r2SCAN meta-GGA gives V-substituted InGaZnO4 (R3m, 11.1% of the In sublattice, 1.4×10²¹ cm⁻³) (Ga and Zn ordered into separate layers, periodic C1h impurity centers in the neutral charge state, lattice vectors from r2SCAN before doping, SOC off) (remark: not checked against measurements; another form is close in energy, and other methods may prefer it; the relaxation didn't fully converge) a calculated mean energy of the majority-spin impurity band in the gap (above the valence band edge) of 1.54 eV, a calculated bottom of the majority-spin impurity band in the gap (above the valence band edge) of 1.47 eV, a calculated top of the majority-spin impurity band in the gap (above the valence band edge) of 1.61 eV, a filling of the majority-spin impurity band in the gap of 100 %, a share on V of the majority-spin impurity band in the gap of 86 % and a share on V's neighbors of the majority-spin impurity band in the gap of 7 %.
LAK on r2SCAN geometries predicts that the P63mc phase of ZnO incorporating 2.6×10²¹ V atoms per cm³ in place of 6.25% of its Zn atoms (periodic neutral impurities, r2SCAN lattice of the undoped host, spin-orbit coupling neglected) (remark: not checked against measurements) has a calculated mean energy of the majority-spin impurity band in the gap (above the valence band edge) of 1.26 eV, a calculated bottom of the majority-spin impurity band in the gap (above the valence band edge) of 1.20 eV, a calculated top of the majority-spin impurity band in the gap (above the valence band edge) of 1.35 eV, a filling of the majority-spin impurity band in the gap of 100 %, a share on V of the majority-spin impurity band in the gap of 80 % and a share on V's neighbors of the majority-spin impurity band in the gap of 12 %.
r2SCAN meta-GGA gives the monoclinic β polymorph of Ga2O3 (C2/m) with Ga-site Re doping (site fraction 4.17%, dopant density 1.6×10²¹/cm³) (r2SCAN cell dimensions of the dopant-free crystal, periodic neutral dopants on 6-coordinate sites with O ligands, local point group m, spin-orbit effects excluded) (remark: not checked against measurements; dopant states pin the Fermi level, so the carrier count is an estimate) a calculated mean energy of the majority-spin impurity band in the gap (above the valence band edge) of 2.46 eV, a calculated bottom of the majority-spin impurity band in the gap (above the valence band edge) of 2.27 eV, a calculated top of the majority-spin impurity band in the gap (above the valence band edge) of 2.64 eV, a filling of the majority-spin impurity band in the gap of 100 %, a share on Re of the majority-spin impurity band in the gap of 77 % and a share on Re's neighbors of the majority-spin impurity band in the gap of 14 %.
TASK on r2SCAN+rVV10 geometries gives 2H-WSe2 (P63/mmc) substitutionally doped with rhenium to 5.0×10²⁰ cm⁻³ (3.12% of the tungsten sites) (bulk layered crystal, periodic neutral dopants, undoped r2SCAN+rVV10 lattice, site symmetry mm2, no SOC) (remark: not checked against measurements; another form is close in energy, and other methods may prefer it) a calculated mean energy of the majority-spin impurity band in the gap (above the valence band edge) of 0.93 eV, a calculated bottom of the majority-spin impurity band in the gap (above the valence band edge) of 0.86 eV, a calculated top of the majority-spin impurity band in the gap (above the valence band edge) of 0.99 eV, a filling of the majority-spin impurity band in the gap of 100 %, a share on Re of the majority-spin impurity band in the gap of 33 % and a share on Re's neighbors of the majority-spin impurity band in the gap of 13 %.
LAK on r2SCAN geometries predicts that the monoclinic β polymorph of Ga2O3 (C2/m) with Ga-site Ti doping (site fraction 8.33%, dopant density 3.2×10²¹/cm³) (dopants: neutral and periodic, site neighbors: 6 O, lattice: undoped r2SCAN, SOC: off) (remark: not checked against measurements) has a calculated mean energy of the majority-spin impurity band in the gap (above the valence band edge) of 3.49 eV, a calculated bottom of the majority-spin impurity band in the gap (above the valence band edge) of 3.36 eV, a calculated top of the majority-spin impurity band in the gap (above the valence band edge) of 3.56 eV, a filling of the majority-spin impurity band in the gap of 100 %, a share on Ti of the majority-spin impurity band in the gap of 89 % and a share on Ti's neighbors of the majority-spin impurity band in the gap of 5 %.
r2SCAN meta-GGA gives GaAlAs2 (P-4m2) with C on 12.5% of the Al sites (1.4×10²¹ cm⁻³) (ordered alloy, periodic array of neutral dopants, at the undoped r2SCAN lattice, no spin-orbit coupling) (remark: not checked against measurements) a calculated mean energy of the majority-spin impurity band in the gap (above the valence band edge) of 1.15 eV, a calculated bottom of the majority-spin impurity band in the gap (above the valence band edge) of 0.62 eV, a calculated top of the majority-spin impurity band in the gap (above the valence band edge) of 1.31 eV, a filling of the majority-spin impurity band in the gap of 66 %, a share on C of the majority-spin impurity band in the gap of 21 % and a share on C's neighbors of the majority-spin impurity band in the gap of 37 %.
LAK on r2SCAN+rVV10 geometries predicts that 2H-MoS2 (P63/mmc) substitutionally doped with fluorine to 7.7×10²⁰ cm⁻³ (2.08% of the sulfur sites) (no SOC, bulk layered, periodic neutral dopants at the undoped r2SCAN+rVV10 lattice constants, m site) (remark: not checked against measurements; another form is close in energy, and other methods may prefer it) has a calculated mean energy of the majority-spin impurity band in the gap (above the valence band edge) of 0.19 eV, a calculated bottom of the majority-spin impurity band in the gap (above the valence band edge) of 0.15 eV, a calculated top of the majority-spin impurity band in the gap (above the valence band edge) of 0.21 eV, a filling of the majority-spin impurity band in the gap of 100 %, a share on F of the majority-spin impurity band in the gap of 5 % and a share on F's neighbors of the majority-spin impurity band in the gap of 62 %.
TASK on r2SCAN+rVV10 geometries predicts that 2H-MoSe2 (P63/mmc) with 6.25% of the Se atoms replaced by Cl (2.0×10²¹ cm⁻³) (bulk layered crystal, periodic neutral dopants, undoped r2SCAN+rVV10 lattice, site symmetry 3m, no SOC) (remark: not checked against measurements; another form is close in energy, and other methods may prefer it; its carriers are neither clearly free nor bound) has a calculated mean energy of the majority-spin impurity band in the gap (above the valence band edge) of 0.97 eV, a calculated bottom of the majority-spin impurity band in the gap (above the valence band edge) of 0.64 eV, a calculated top of the majority-spin impurity band in the gap (above the valence band edge) of 1.36 eV, a filling of the majority-spin impurity band in the gap of 87 %, a share on Cl of the majority-spin impurity band in the gap of 7 % and a share on Cl's neighbors of the majority-spin impurity band in the gap of 81 %.
LAK on r2SCAN+rVV10 geometries predicts that 2H-WSe2 (P63/mmc) substitutionally doped with rhenium to 3.2×10²⁰ cm⁻³ (2% of the tungsten sites) (bulk layered crystal, periodic neutral dopants, undoped r2SCAN+rVV10 lattice, site symmetry mm2, no SOC) (remark: not checked against measurements; another form is close in energy, and other methods may prefer it) has a calculated mean energy of the majority-spin impurity band in the gap (above the valence band edge) of 0.73 eV, a calculated bottom of the majority-spin impurity band in the gap (above the valence band edge) of 0.69 eV, a calculated top of the majority-spin impurity band in the gap (above the valence band edge) of 0.75 eV, a filling of the majority-spin impurity band in the gap of 100 %, a share on Re of the majority-spin impurity band in the gap of 30 % and a share on Re's neighbors of the majority-spin impurity band in the gap of 13 %.
HSE06 on r2SCAN geometries gives InGaZnO4 (R3m) containing 1.4×10²¹ cm⁻³ of Pb_Ga defects (11.1% of Ga sites) (crystal with separate Ga and Zn layers, neutral dopants in a periodic supercell, undoped r2SCAN lattice parameters, without SOC) (remark: not checked against measurements) a calculated mean energy of the majority-spin impurity band in the gap (above the valence band edge) of 2.00 eV, a calculated bottom of the majority-spin impurity band in the gap (above the valence band edge) of 1.61 eV, a calculated top of the majority-spin impurity band in the gap (above the valence band edge) of 2.08 eV, a filling of the majority-spin impurity band in the gap of 100 %, a share on Pb of the majority-spin impurity band in the gap of 36 % and a share on Pb's neighbors of the majority-spin impurity band in the gap of 47 %.
HSE06 on r2SCAN geometries predicts that orthorhombic Pmc2₁ MgZnO2 with Nb at 1.3×10²¹ cm⁻³ on 6.25% of Zn sites (ordered alloy, periodic dopants in charge state q = 0, undoped lattice parameters from r2SCAN, w/o SOC) (remark: not checked against measurements) has a calculated mean energy of the majority-spin impurity band in the gap (above the valence band edge) of 3.29 eV, a calculated bottom of the majority-spin impurity band in the gap (above the valence band edge) of 3.28 eV, a calculated top of the majority-spin impurity band in the gap (above the valence band edge) of 3.31 eV, a filling of the majority-spin impurity band in the gap of 100 %, a share on Nb of the majority-spin impurity band in the gap of 81 % and a share on Nb's neighbors of the majority-spin impurity band in the gap of 14 %.
LAK on r2SCAN geometries predicts that niobium-doped GeO2 in the rutile (P42/mnm) structure (Nb on 4.17% of Ge sites, 1.5×10²¹ Nb atoms per cm³) (periodic neutral impurities, r2SCAN lattice of the undoped host, spin-orbit coupling neglected) (remark: not checked against measurements) has a calculated mean energy of the majority-spin impurity band in the gap (above the valence band edge) of 2.37 eV, a calculated bottom of the majority-spin impurity band in the gap (above the valence band edge) of 2.36 eV, a calculated top of the majority-spin impurity band in the gap (above the valence band edge) of 2.38 eV, a filling of the majority-spin impurity band in the gap of 100 %, a share on Nb of the majority-spin impurity band in the gap of 81 % and a share on Nb's neighbors of the majority-spin impurity band in the gap of 4 %.